{"compound": "VMo2", "space_group": "Cmcm", "system": "(001) surface, 13.0 Å film", "method": "r2SCAN", "γ_surf [J/m^2]": 3.01}
{"compound": "Sc4PtZn2Ga", "space_group": "R-3m", "system": "Hf substituting for Sc (8-fold site), 1 in 16", "method": "HSE06", "substitution energy E_sub [eV]": 0.56}
{"compound": "Fe2Ge", "system": "thin film exposing the (110) face, about 11 Å thick, with Co for the outermost Fe", "method": "BEEF-vdW", "DOS within ~0.2 eV of EF [states/eV per atom]": 0.938, "spin polarization near EF [%]": -54.23, "max. atomic spin moment ms [μ_B]": 2.297}
{"compound": "BaPd2SnSb", "space_group": "P-1, triclinic", "system": "Sr substitutional on Ba, 1 in 6", "method": "PBEsol", "DOS within ~0.4 eV of EF [states/eV per atom]": 0.505}
{"compound": "Rh3Pt", "space_group": "I4/mmm, tetragonal", "method": "PBEsol", "mean atomic volume [A^3/atom]": 13.9}
{"compound": "InGa4Bi", "space_group": "P6/mmm, hexagonal", "system": "(11-20)-oriented surface, 4.7 Å film", "method": "vdW-DF3-opt2", "workfunction [eV]": 4.49}
{"compound": "L12 ZrPt3", "space_group": "Pm-3m, cubic", "system": "(1 1 1)-oriented surface, 6.9 Å film", "method": "HSE06", "workfunction [eV]": 5.07}
{"compound": "Na3Li2SbO5", "space_group": "Cm, monoclinic", "method": "AM05", "me* [m0]": 0.41}
{"compound": "CaPd2Sn", "space_group": "Pmmn, orthorhombic", "method": "PBEsol", "formation enthalpy [eV per atom]": -0.73}
{"compound": "TlAlPo2", "space_group": "I4/mcm, tetragonal", "system": "(1 0 1)-oriented surface, 10.7 Å film", "method": "PBEsol", "γ_surf [J/m^2]": 0.38}
{"compound": "NpS2", "space_group": "P4/nmm, tetragonal", "system": "Sb substitutional on S (5-fold site), 12.5% Sb", "method": "PBEsol+SOC", "DOS within ~0.4 eV of EF [states/eV per atom]": 1.744, "net spin magnetic moment per cell [μ_B]": 10.75, "max. atomic spin moment ms [μ_B]": 3.097, "magnitude of the largest atomic orbital magnetic moment [μ_B]": 3.256}
{"compound": "La2PdCuGe2", "space_group": "P-6m2, hexagonal", "system": "neutral Pd interstitial, 24-atom cell", "method": "PBEsol", "DOS within ~0.4 eV of EF [states/eV per atom]": 0.575}
{"compound": "Ti2Cl3I3", "space_group": "P-62m, hexagonal", "system": "Te substitutional on I, 1 in 9", "method": "r²SCAN+D3(BJ)", "lattice constant a [Å]": 6.953, "c-axis length [Å]": 5.963, "average nearest-neighbor distance at the 2-coordinate dopant site [Å]": 2.634, "atomic volume change ΔΩ/Ω0 [%]": -1.448}
{"compound": "SnPtO4", "space_group": "Cmmm, orthorhombic", "system": "(1 0 0)-oriented surface, 6.5 Å film", "method": "HSE06", "calculated bandgap [eV]": 1.76}
{"compound": "RhNbO4", "space_group": "P2/c, monoclinic", "system": "(0 0 1)-oriented surface, 10.2 Å film", "method": "HSE06", "electron affinity (EA) [eV]": 5.00}
{"compound": "Li2In2STe3", "space_group": "C2, monoclinic", "system": "Sb substitutional on Te (site 1 of 2), 1 in 12", "method": "PBEsol", "substitution energy E_sub [eV]": 1.49}